First-principles data

| compound | space group | method | result |
|---|---|---|---|
| cubic Br₁₂CsLi₃Sn₄ | Im3̄, No. 204 | r2SCAN+rVV10 | bromine 4p band centre (filled states only, valence band top at zero) -3.27 eV |
| monoclinic K₂NaTe₄U | P2/m, No. 10 | r2SCAN+rVV10 | tellurium 5s band centre (filled states only, valence band top at zero) -9.85 eV; Te 5p PDOS per atom integrated over occupied states 4.7; tellurium 5p band centre (filled states only, valence band top at zero) -1.38 eV |
| rhombohedral C₁₈H₄₈GeSi₃Sn | R3, No. 146 | r2SCAN+rVV10 | germanium 4p band centre (filled states only, valence band top at zero) -1.07 eV; Si 3p PDOS per atom integrated over occupied states 2.1; C 2p PDOS per atom integrated over occupied states 3.5; carbon 2p band centre (filled states only, valence band top at zero) -4.16 eV; H 1s PDOS per atom integrated over occupied states 0.6; hydrogen 1s band centre (filled states only, valence band top at zero) -4.43 eV |
| PbCd5Cl12 | C2/m | r2SCAN+rVV10 | chlorine 3p band centre (filled states only, valence band top at zero) -1.99 eV |
| monoclinic Br₄Cl₂Rb₂Th | C2/m, No. 12 | r2SCAN+rVV10 | bromine 4p band centre (filled states only, valence band top at zero) -0.99 eV; Cl 3p PDOS per atom integrated over occupied states 5.5; chlorine 3p band centre (filled states only, valence band top at zero) -1.54 eV |
| monoclinic Ba₂Ce₃Se₈ | C2/m, No. 12 | r2SCAN+rVV10 | selenium 4p band centre (filled states only, valence band top at zero) -1.22 eV |
| trigonal B₂Br₈CsK | P3̄, No. 147 | r2SCAN+rVV10 | bromine 4p band centre (filled states only, valence band top at zero) -1.42 eV |
| KLuBeS3 | Cmcm | r²SCAN | sulfur 3p band centre (filled states only, valence band top at zero) -1.99 eV |
| K2NaNpCl6 | P21/c | r2SCAN+U | chlorine 3p band centre (filled states only, valence band top at zero) -3.11 eV |
| trigonal AgBr₆TcTl | P312, No. 149 | r2SCAN+rVV10 | technetium 4d band centre (filled states only, valence band top at zero) -3.35 eV; Br 4p PDOS per atom integrated over occupied states 5.3; bromine 4p band centre (filled states only, valence band top at zero) -2.61 eV |
| cubic Fr₂I₆KSb | Fm3̄m, No. 225 | r2SCAN+rVV10 | iodine 5p band centre (filled states only, valence band top at zero) -1.24 eV |
| Tl2PdI2Br2 | Pmm2 | r2SCAN+rVV10 | iodine 5p band centre (filled states only, valence band top at zero) -2.01 eV; Br 4p PDOS per atom integrated over occupied states 5.3; bromine 4p band centre (filled states only, valence band top at zero) -2.56 eV |